crystal & symmetry & system & functional & remark & result \\
\hline
Nb$_{3}$Ni$_{2}$Si$_{4}$Ta & Cm, monoclinic & - & r2SCAN & - & mean distance from Nb to its 15 nearest neighbours 2.909 Å; mean distance from Ta to its 15 nearest neighbours 2.908 Å \\
B$_{2}$BaLaPt$_{8}$ & P6/mmm, hexagonal & neutral platinum vacancy defect (6-fold site), 36-atom cell, from the pure elements & PET-OMAD-S (machine-learned potential) & - & formation energy 0.44 eV \\
RuIr3 & P63/mmc & (0001) surface, 10.9 Å film & HSE06 & doubtful: it includes the strain energy of another functional's geometry & surface energy 2.67 J/m² \\
As$_{2}$Ge$_{2}$Te$_{5}$ & P-3m1, trigonal & tin incorporated on the germanium sublattice, 1 in 8 & MS0 & doubtful: it includes the strain energy of another functional's geometry & substitution energy -0.17 eV \\
Al$_{6}$Co$_{2}$Ni$_{3}$Ru & I4mm, tetragonal & - & HSE06 & - & density of states within about 0.4 eV of the Fermi level 0.172 states/eV per atom; spin polarisation near the Fermi level 13.39 %; largest spin moment on one atom 1.423 μB \\
KRbS & Pnma, orthorhombic & arsenic incorporated on the sulfur sublattice, 1 in 8 & WC & - & net spin moment of the cell 1 μB; largest spin moment on one atom 0.692 μB \\
Pd3PtAu2Zn2 & I4mm & - & PET-OMat-S (machine-learned potential) & - & shear modulus (Hill average) 40.21 GPa; Young's modulus (Hill average) 110.8 GPa; highest zone-centre vibration of the computed cell 207.2 cm⁻¹; energy of mixing from Pd2AuZn and Pt2AuZn in the P4/mmm structure -1.879 meV/atom; Poisson's ratio (Hill average) 0.377; longitudinal speed of sound in a polycrystal 3.835 km/s \\
Ir$_{6}$MnTi$_{5}$ & Immm, orthorhombic & zirconium incorporated on the titanium sublattice (next to 8 Ir), 1 in 10 & PBEsol & - & lattice constant a 4.106 Å; lattice constant b 6.988 Å; lattice constant c 12.20 Å; mean distance from the doped site to its 8 nearest neighbours 2.664 Å; change in volume per atom 2.017 % \\